Task: estimate the r2SCAN+rVV10 result for MoF6 adsorbed on clean Ru(0001) (1.01 nm² supercell).
Answer: difference in cell dipole moment, after minus before adsorption (positive if its positive end points outward) -0.58 e Å, Φ(with adsorbate) − Φ(without adsorbate) 0.99 eV, adsorption-energy ZPE correction 0.00 eV and adsorption entropy from harmonic vibrational frequencies at 250 °C and 1 bar -183 J/(mol K)

Task: estimate the ωB97M-V//ωB97X-D3(BJ) result for gaseous SiHI2⁺ (cation of: diiodosilyl radical).
Answer: spin multiplicity of the lowest electronic state 1

Q: What does DFT (r2SCAN) give for an O atom (bonded to 2 In and 1 Zn; 3.44 Å from the defect) at an O vacancy holding one H (charge -1; as H on metal; the missing O was bonded to 3 In and 1 Zn; nearest metals Ga at 1.6 Å, In at 1.7 Å, In at 2.4 Å, Zn at 3.0 Å and In at 3.6 Å) in amorphous In-Ga-Zn-O (In:Ga:Zn = 2:1:1) (remark: not checked against measurements; a learned potential made the glass; metals trap two of the electrons, and in HSE06 such forms are almost never as stable as charge +1; without the cell's charged background, about 0.2 eV higher per unit of positive charge; with the core hole its sign may differ)?
A: The O 1s BE shift (initial state only) vs. mean O BE of the defect-free film is -0.12 eV and the initial-state O 1s core-level shift (CLS) from the same atom's binding energy in the pristine structure is -0.08 eV.

Task: estimate the HSE06 ΔSCF on r2SCAN geometries result for the Al(Ge)-N(Ge) associate in diamond-cubic Ge (at the measured lattice, charge -2, atom: Al with 1 N at 1.87 Å and 3 Ge at 2.49 to 2.54 Å, part of the defect) (remark: such values missed their lab check, which had only other elements; one k-point can split like atoms by about 0.3 eV).
Answer: Al 2p BE shift referenced to the aluminum-on-germanium defect with charge -1 0.57 eV

Q: What does ωB97M-V/SMD//B3LYP-D4 with 12 explicit outer waters give for the aqueous equilibrium [Zn(NH3)3(H2O)3]²⁺ + NH3 ⇌ [Zn(NH3)4]²⁺ + 3 H2O (remark: this method missed its lab check; the method's mean absolute error on like measurements is 1.8 log units)?
A: The log10 of the stability constant at 25 °C is 2.8 and the Δ_rG⦵(25 °C) is -16.0 kJ/mol.

Q: What does r2SCAN+rVV10 give for the etch step (*Si)3Si• + HCl(g) → (*Si)3SiCl + H(g) (the dangling bond taking Cl from HCl) on Si(111), with one F on each top Si atom (1.15 nm² cell) (remark: not checked against measurements)?
A: The adsorption energy before reaction (negative if bound) is -0.24 eV, the reaction energy from the separated reactants to the separated products is 0.38 eV, the ΔE_rxn (separated reactants → adsorbed products, before desorption) is 0.35 eV and the product desorption energy is 0.02 eV.

Q: What does hybrid DFT (HSE06) give for titanium interstitial embedded in the layer of an unsupported 1T-HfS2 monolayer (remark: depends on the cell's size; the same atoms are lower as another defect; not checked against measurements)?
A: The binding energy of the free neutral atom to the sheet (positive if bound) is 2.46 eV.

Q: What does HISS give for a single Cl-for-O substitution in an amorphous oxide with cation composition In:Ga:Zn = 5:1:6 (remark: a learned potential made the glass; not checked against measurements)?
A: The site-to-site spread (1σ) in the reaction energy of filling V_O from ½Cl2 (empty q = 0, filled q = +1, E_F at the CBM) is 0.58 eV and the site-to-site spread (1σ) in the reaction energy of filling V_O from ½Cl2 (empty q = +2, filled q = +1, E_F at the CBM) is 0.40 eV.

Task: estimate the r2SCAN-D4//ωB97X-D3(BJ) result for the polar dissociation of an isolated TiF2(OH)2 molecule to TiF2(OH)⁺ and OH⁻ by electron impact (remark: not checked against measurements).
Answer: thermochemical onset at 0 K 11.44 eV

Q: What does rev-vdW-DF2 give for adsorbed CN on Ni/Si-terminated NiSi(111)?
A: The net charge of the adsorbed species by Bader analysis is -0.85 e, the Δφ on adsorption at 1.16 nm² per adsorbate is 0.72 eV and the highest harmonic vibrational frequency of the adsorbate is 2163 cm⁻¹.

Q: What does DFT (PBEsol) give for Ba3Ge5 (Cmcm) (r2SCAN structure, axes b < a < c)?
A: The Sharvin conductance per unit area through the (111) plane is 0.211 ×10¹⁵ S/m².

Q: What does B2GP-PLYP-D3(BJ)//ωB97X-D3(BJ) give for gaseous CuCl(py) (name: chloro(pyridine)copper) (remark: not checked against measurements; the double hybrid and the other functionals disagree; an electronic state is unsure)?
A: The AIE is 9.23 eV.

Q: What does r2SCAN+rVV10 give for the reaction O-H* + MoO2Cl2 → O-MoO2Cl* + HCl on a-HfO2 slab with 6.7 surface OH per nm² (1.19 nm² supercell) (remark: one patch of a glass that a learned potential made)?
A: The Bader partial charge on the reacting O atom in the transition-state structure is -1.12 e, the Bader partial charge on the reacting H atom in the transition-state structure is 0.52 e, the Bader partial charge on the reacting Mo atom in the transition-state structure is 2.60 e and the Bader partial charge on the reacting Cl atom in the transition-state structure is -0.62 e.

Task: estimate the PBEsol + Boltzmann transport with electron-phonon scattering result for Heusler ScCu2Ga (remark: the same calculation in r2SCAN missed its lab check).
Answer: ρ_ph(295 K) 17.3 μΩ·cm and phonon-limited electron mean free path at 295 K, calculated as ρλ divided by the phonon-limited resistivity 7.30 nm

Q: What does PBE0-D3(BJ)//ωB97X-D3(BJ) give for gaseous AlMe(OMe)2 (name: dimethoxo(methyl)aluminium) (remark: not checked against measurements)?
A: The IE_v is 9.66 eV and the AIE is 9.32 eV.

Q: What does hybrid DFT (HSE06) give for fluorine incorporated in place of oxygen in an amorphous Ga-Zn-O network (Ga-to-Zn ratio of 2 to 1) (relative to half a molecule each of F2 and O2, electron chemical potential at the CBM, O site originally bonded to Ga at 1.87, 1.90 and 1.94 Å) (remark: a learned potential made the glass; not checked against measurements; one site in one model)?
A: The formation energy in charge state +1 is 0.81 eV and the formation energy in charge state -1 is 0.53 eV.

Task: estimate the rev-vdW-DF2 result for the dissociation step *CH2C → *CH2 + *C on the Si-terminated (10-12) facet of TaSi2 (remark: not checked against measurements; the surface itself rearranges).
Answer: surface reaction energy ΔE, each adsorbate in its own cell 0.61 eV

Q: What does B3LYP-D4/C-PCM give for the aqueous cleavage of the Zn-O bond of Zn(OH)(H2O)2-OZn(OH)(H2O)2 (a cluster model of an oxide of In, Ga, Zn or Sn, such as IGZO or ITO) by acetic acid (3 added explicit waters, c(etchant) = 1 mol/L, via initial addition of the new group to the metal) (remark: this method missed its lab check; the metal has fewer neighbors than in many solids, so may react far more easily than its film; the metal may hold too few waters; ωB97M-V's barriers on metals are below measured ones; forms with a further bridge, which can be much lower, were left out)?
A: The rise in G at 25 °C evaluated between the same two points as the ωB97M-V barrier is 28.2 kJ/mol.

Task: estimate the hybrid DFT (HSE06) result for La on Zr's site in a stack of monoclinic ZrO2(010) between TiN(001) electrodes with 5.5 more O per nm² (10.8 Å from the electrode's outer plane at interface 1, in the monoclinic ZrO2, at a site bonded to 7 O, 9.2×10¹³ per cm²) (remark: one site in one model; a hybrid's energy for a metal is a doubtful reference; not checked against measurements).
Answer: formation energy for an electron chemical potential equal to the electrode Fermi level, using double-hcp La and hcp Zr as elemental references 1.36 eV

Q: What does a collision-limit estimate on ωB97M-V//PBE0-D3(BJ) with Lindemann falloff give for the gas-phase reaction Zr(CH3)2Cp2 → Zr(CH3)2Cp + Cp (remark: not checked against measurements)?
A: The log10 of the upper-bound first-order rate constant (s⁻¹) at 300 °C under 100 Pa of N2 is -17.2.

Q: What does PBEsol + non-self-consistent spin-orbit coupling on rescaled r2SCAN geometries give for RuAl (Pm-3m, no. 221) (remark: not checked against measurements)?
A: The bulk ballistic G/A along [100] (T = 300 K) is 1.26 ×10¹⁵ S/m².

Task: estimate the RPBE on r2SCAN geometries result for a Ge(Cu) center in CuAl2 (I4/mcm, no. 140) (remark: not checked against measurements).
Answer: defect formation energy of dissolved Ge, chemical potentials fixed by bulk Ge and bulk Cu 1.02 eV

Task: estimate the r2SCAN with semicore states result for a Zn atom (bonded to 4 O at 1.96 to 2.08 Å) in InGaZnO4 (amorphous, low density, 5.24 g/cm³) (pristine, quenched model 8) (remark: such values missed their lab check; a learned potential made the glass).
Answer: ⁶⁷Zn quadrupolar coupling constant C_Q 24.4 MHz

Task: estimate the LC-ωPBE-D3(BJ)/SMD//B3LYP-D4 result for Si-O bond breaking by HF(aq) in SiO2 modeled as a Si(OSiH3)F2-OSiH3 cluster (1 M etchant, 3 more waters treated explicitly, associative channel) (remark: this method missed its lab check; the change with temperature is unreliable).
Answer: log10 of the pseudo-first-order Eyring rate constant per bond in s⁻¹ at 80 °C and 1 mol/L etchant 4.2

Task: estimate the r2SCAN on HSE06 geometries result for F on O's site next to N on O's site in beta-Ga2O3 (C2/m) (charge +1, spin 1/2, on the O site with 3 Ga at a mean 1.91 Å and the O site with 3 Ga at a mean 1.87 Å, about C1 symmetry, nucleus: Ga with 3 O at 1.83 to 1.86 Å and 1 N at 1.90 Å, 1.9 Å from the atom with the most spin).
Answer: ⁶⁹Ga nuclear quadrupole coupling eQV_zz/h 13.7 MHz and Voronoi spin population of the atom -0.004 electrons

Q: What does ωB97M-V//ωB97X-D3(BJ) give for loss of H⁻ from gaseous GeH3(OH)⁻ to give GeH2(OH) (remark: not checked against measurements; the ion is at best metastable)?
A: The dissociation energy (T = 0 K) is 2.00 eV.

Task: estimate the scalar-relativistic r2SCAN result for the Li–Hg pair (neutral atoms, isolated) (lowest electronic state found, unrestricted calculation).
Answer: ⟨S**2⟩ at r = 0.4 Å 0.76, ⟨S**2⟩ at r = 0.45 Å 0.76, ⟨S**2⟩ at r = 0.5 Å 0.76, ⟨S**2⟩ at r = 0.6 Å 0.76, ⟨S**2⟩ at r = 0.7 Å 0.76 and ⟨S**2⟩ at r = 0.8 Å 0.76

Q: What does r2SCAN+rVV10 give for Sc-doped wurtzite GaN with Sc on 8.33% of cation sites ((0001) film, equibiaxial strain +3%, one SQS realization, cell contents Ga44Sc4N48) (remark: not checked against measurements)?
A: The a-axis length is 3.302 Å and the lattice constant c is 5.092 Å.

Task: estimate the r2SCAN ΔSCF on r2SCAN+rVV10 geometries result for a Cl atom (bonded to Hf; Cl-Hf 2.40 Å; one of 2 alike) of intact adsorbed HfCl4 on a-SiO2 with CH3 bonded to surface Si at 4.1 groups/nm² (adsorbed at an areal density of 0.69/nm²) (remark: not checked against measurements; one small patch, and a learned potential made the glass; at best metastable, as a reacted form is lower).
Answer: Cl 2p3/2 CLS vs. Hf-bonded Cl in gas-phase HfCl4 -2.93 eV, initial-state Cl 2p3/2 chemical shift referenced to Hf-bonded Cl in the free HfCl4 molecule -2.12 eV and screening contribution to the Cl 2p3/2 binding energy shift with respect to Cl bound to Hf in gaseous HfCl4 -0.81 eV

Task: estimate the r2SCAN+rVV10 result for Ru(EtCp)2 adsorbed on bare anatase TiO2(101) (intact molecule, surface coverage 0.52 nm^-2).
Answer: shortest bond from adsorbate C to surface Ti 2.82 Å, maximum change in Ru–C bond length upon adsorption -0.019 Å and largest-magnitude change in C-C bond length on adsorption (signed) 0.013 Å

Task: estimate the PBEsol ΔSCF on r2SCAN+rVV10 geometries result for a surface Rh atom (bonded to 9 Rh, and to O of the adsorbate; 0.1 Å above the adsorbate-free surface's top heavy atom; one of 2 alike) beside intact adsorbed RuO4 on bare Rh(111) (coverage 1.01 per nm²) (remark: its lab check passed, but had no case like this; partly dissociated, with a bond stretched by over 18%; at best metastable, as a reacted form is lower).
Answer: Rh 3d5/2 binding energy (referenced to the Fermi level, calibrated to one measured line) 307.18 eV and Rh 3d5/2 BE shift from the substrate signal -0.04 eV

Task: estimate the ωB97M-V/SMD//B3LYP-D4 result for the aqueous cleavage of the Si-N bond of Si(NH2)(OH)2-NH2 (a cluster model of silicon nitride) by HF (3 further explicit waters, etchant at 1 mol/L, associative path) (remark: this method missed its lab check).
Answer: Gibbs free energy of the reactant complex relative to the separated reactants at 25 °C -13.1 kJ/mol, ΔG‡(TS1) vs. separated reactants (Si–F formation, 25 °C) 10.9 kJ/mol, ΔG(INT) vs. separated reactants (adduct, 25 °C) -46.7 kJ/mol, ΔG‡(TS2) with respect to the separated reactants for Si–N bond scission at 25 °C -31.1 kJ/mol and ΔG of the product complex vs. separated reactants (25 °C) -90.3 kJ/mol